* NpInBa2O6 (No. 225): r2SCAN electron DOS mass mde 7.1 m_0, 300 K effective density of conduction-band states NC 4.7e+20 per cm³, separation between the lowest conduction band and the next one of the same spin 0.04 eV, hole effective mass 7.3 m_0, hole density-of-states effective mass 6.3 m_0, effective density of states at the valence band edge at 300 K 4e+20 per cm³
* Pd3RhFe2 (No. 65): r2SCAN magnetization 1.21 T, spin polarization at the Fermi level -37 %
* Rb2PbCe2S6 (C2/m): r2SCAN+rVV10 ⟨V_Bader⟩(Rb) 28.9 Å³, ⟨V_Bader⟩(Pb) 25.2 Å³, ⟨V_Bader⟩(Ce) 18.7 Å³, ⟨V_Bader⟩(S) 33.9 Å³
* AgKF5 (No. 12): r2SCAN unscreened intraband plasma energy 2.82 eV, smallest principal Drude plasma energy ħω_p 0.07 eV, lowest plasmon energy 3.85 eV, onset of interband transitions 13.17 eV, width of the transparency window above the plasmon 9.33 eV, αs (opaque sample) 62 %
* Zn6IrCo (No. 25): r2SCAN (remark: elastically unstable) crystal density 10.1 g/cm3
* Sr3SiO5 (P4/ncc): r2SCAN shifted to the HSE06 gap E_onset (direct absorption, α = 1/μm) 5.74 eV, calculated absorption onset energy minus bandgap 0.19 eV, E_onset (direct absorption, α = 10/μm) 6.82 eV, direct absorption coefficient at 589 nm 0.00 per μm, photovoltaic efficiency limit of a 0.5 μm film from direct optical transitions 0.0 %
* MgSc3O (No. 47): r2SCAN CIELAB lightness L* 80, a* -1, CIELAB b* 11, metric chroma C*ab 11
* V4Ta2Ge3C3 (No. 15): r2SCAN ⟨q_Bader⟩(Ta) 1.56 e, ⟨q_Bader⟩(V) 1.26 e, ⟨q_Bader⟩(Ge) -0.85 e, ⟨q_Bader⟩(C) -1.87 e